Simulation summary

formula & space group & system & functional & remark & axial ⁹¹Zr hyperfine coupling b (A∥ = a + 2b) [MHz] \\
\hline
monoclinic ZrO2 & P21/c & interstitial C, charge -1, spin 1/2, about C1 symmetry, nucleus: Zr with 7 O at 2.13 to 2.33 Å and 1 C at 2.19 Å, 2.19 Å from the atom with the most spin & DD-PBE0 on HSE06 geometries & this charge is never the stable one; the isotropic part lacks core polarization & -3.43 \\